We ran transition-state theory on rev-vdW-DF2//r2SCAN+rVV10 on tricarbonyl(cycloheptatriene)molybdenum adsorbed on a full inhibitor layer of (dimethylamino)trimethylsilane (bound by SiMe3(NMe2) + H* → SiC3H9* + C2H7N; 2.8 per nm²) on OH-terminated amorphous SiO₂ (4.1 OH nm⁻²) (1.45 nm² surface unit cell, gas-phase pressure of 10 Pa) (remark: not checked against measurements; one patch of a glass that a learned potential made; the slab has a lower form; with estimated vibrations) and found that its log10 θ_mol,eq (fractional, non-reactive) at 250 °C is -9.8. We ran r2SCAN ΔSCF on r2SCAN+rVV10 geometries on a C atom (in C4H10O3P; bonded to 2 H, C and P) of reacted BuPO3H2 (split into C4H10O3P (on Hf) and H (on O)) on hydroxylated (-111) surface of monoclinic HfO₂ with 2.3 terminal and 2.3 bridging OH groups per nm² (at a coverage of 0.76/nm²) (remark: its lab check passed, but had no case like this; other products may be lower) and found that its binding energy Eb of the carbon 1s level with respect to the vacuum level of the surface without adsorbates (calibrated to one measured line) is 290.26 eV. We ran rev-vdW-DF2 on a bilayer of WSSe (Se-W-S from the bottom) on MoSSe (S-Mo-Se from the bottom) in AbA CbC stacking (bottom-up stacking notation, uppercase anions, strained into a commensurate 1×1 cell) (remark: not checked against measurements) and found that its potential step ΔV (upper minus lower vacuum) is 55.3 mV, its interlayer shear mode of rigid layers is 10.3 cm^-1 and its layer-breathing mode (LBM) frequency for rigid layers is 27.1 cm^-1. When (O₂)_i in a-InGaZnO₄ (site: beside a void, species at charge 0: triplet O₂, metal bonds: none for one O and Zn at 2.46 Å for the other, Fermi level: CBM, reference: O₂ gas) is calculated with HSE06 (relaxed in HSE06) (remark: a learned potential made the glass; not checked against measurements, and a related check on crystals missed; without dispersion; one site in one model), the defect formation energy E^f[X^q] for q = 0 is 1.29 eV, the defect formation energy E^f[X^q] for q = -1 is 0.00 eV and the defect formation energy E^f[X^q] for q = -2 is -0.32 eV. When CaSnO₃ in the ilmenite (FeTiO3-type) structure (fully relaxed, space group R-3) is calculated with r2SCAN+rVV10 (remark: not checked against measurements; the ilmenite-type cell's phonons weren't tested), the average bond length dav of Ca is 2.344 Å, the effective CN of Ca atoms is 5.8, the average bond length dav of Sn is 2.083 Å and the effective CN of Sn atoms is 5.9. We ran DD-r2SCAN on Al on C's site next to O on C's site in C (Fd-3m) (in its lowest form at each charge) and found that its defect relaxation volume in charge state +1 at EF = E_VBM is 10.6 Å³, its charge-state +1 relaxation volume, Fermi level pinned to the conduction band edge is 11.5 Å³, its change in formation energy per unit tensile biaxial strain in the (001) plane for charge state +1 with the Fermi level at the valence band maximum is -554 meV/%, its lowest slope of formation energy vs. tensile strain among defect orientations, uniaxial stress along [110], charge +1, Fermi level at the valence band maximum is -314 meV/% and its upper limit over orientations of the formation energy vs. tensile strain slope, uniaxial stress along [110], charge +1, Fermi energy at the valence band edge is -234 meV/%. We ran DFT-LDA on polar orthorhombic (Pca21) HfO2 with Al on 12.5% of the cation sites, Si on 6.25% of the cation sites and compensating vacancies on 3.12% of the O sites (stress-free, one quasi-random Hf26Al4Si2O62 cell, single domain, axis 1 the long one and 3 along the polarization as counted from fluorite) (remark: not checked against measurements) and found that its elastic stiffness C44 is 64 GPa, its elastic stiffness C55 is 51 GPa and its elastic stiffness C66 is 88 GPa. We ran B2GP-PLYP-D3(BJ)//ωB97X-D3(BJ) on the gas-phase dissociative electron attachment e⁻ + SnCl3(OMe) → SnCl2(OMe)⁻ + Cl (remark: not checked against measurements) and found that its 0 K thermochemical limit for the reaction is -0.31 eV. We ran r2SCAN+rVV10//rev-vdW-DF2 on the reaction cyclo[C(CHCH)CHCHCHCH]* + O* → cyclo[C(CHC)CHCHCHCH]* + OH* on Ni(111) (remark: not checked against measurements) and found that its ΔE_rxn (species adsorbed separately) is 0.08 eV. When an O atom (neighbours Zn at 2.01 Å (which has 4 O), Zn at 2.05 Å (4 O), In at 2.18 Å (6 O), In at 2.19 Å (6 O)) in amorphous In-Zn mixed oxide with a molar In-to-Zn ratio of 1:1 (quenched, defect-free, sample ID 1, 1 eV broadening applied, energy calibrant: measured ZnO peak) is calculated with r2SCAN with half a core hole (remark: not checked against measurements; a learned potential made the glass), the O K-edge absorption intensity at the top of peak 1 of 3 (as a cross section) is 0.91 Mb, the absolute height of the 2nd of 3 peaks in the oxygen K-edge absorption spectrum is 1.15 Mb and the O K-edge NEXAFS cross section at the 3rd of 3 maxima is 0.79 Mb. We ran r2SCAN+rVV10//rev-vdW-DF2 on AlF2 adsorbed on Mo(111) (remark: the same calculation in rev-vdW-DF2 missed its lab check) and found that its E_f [reference phases: Al(s), HF(g), H₂(g)] is -5.33 eV. We ran r2SCAN+rVV10 on the ruthenium interstitial in orthorhombic germanium monoselenide and found that its minimum Ru–Ge interatomic distance in charge state +2 is 2.35 Å, its minimum Ru–Ge interatomic distance in charge state 0 is 2.38 Å, its minimum Ru–Ge interatomic distance in charge state -1 is 2.36 Å and its minimum Ru–Ge interatomic distance in charge state -2 is 2.35 Å. When the reaction NbBr₅* + SiH₃* → NbBr₄* + SiH₃Br* on the Si-terminated NbSi₂(10-12) surface is calculated with harmonic transition-state theory on r2SCAN+rVV10//rev-vdW-DF2 (remark: the same calculation in rev-vdW-DF2 missed its lab check on barriers; the surface itself rearranges; the barrier may be too low, as DFT didn't follow the whole path), the log₁₀(k1/s⁻¹), forward step, per site with θ = 1 for each adsorbed reactant, T = 200 °C is 5.4, the log₁₀(k1/s⁻¹), forward step, per site with θ = 1 for each adsorbed reactant, T = 300 °C is 6.7, the log₁₀(k1/s⁻¹), forward step, per site with θ = 1 for each adsorbed reactant, T = 400 °C is 7.6 and the log10 of the reverse reaction rate per site in s⁻¹ at unit coverages and 300 °C is 4.0. We ran LC-ωPBE-D3(BJ)/SMD//B3LYP-D4 on Si-O bond cleavage in Si(OH)₃-OH by H₂PO₄⁻ in aqueous solution (plus 3 explicit H2O, etchant conc. 1 M, proceeding associatively) (remark: this method missed its lab check) and found that its Gibbs energy change ΔG for forming the prereaction complex from the separated reactants at 25 °C is 9.3 kJ/mol, its ΔG‡(TS1) vs. separated reactants (Si–O formation + H transfer, 25 °C) is 55.3 kJ/mol, its Gibbs energy of the addition intermediate at 25 °C measured from the isolated reactants is 45.2 kJ/mol, its Gibbs energy at 25 °C of the second transition state, where the silicon–oxygen bond breaks, referenced to infinitely separated reactants is 54.0 kJ/mol and its Gibbs free energy change from the separated reactants to the product complex at 25 °C is 1.7 kJ/mol. We ran r2SCAN+rVV10 on the reaction O-H* + GaCl3 → O-GaCl2* + HCl on OH-terminated amorphous Al₂O₃ (7.2 OH nm⁻²) (surface cell area 1.11 nm²) (remark: one patch of a glass that a learned potential made; other bonds change too; the slab has a lower form) and found that its Ga–O bond length of the newly formed bond in the product is 1.85 Å. When a neutral single vacancy in tungsten (W) (Pm-3n) is calculated with optB86b-vdW on r2SCAN geometries (remark: not checked against measurements), the E_form is 3.61 eV.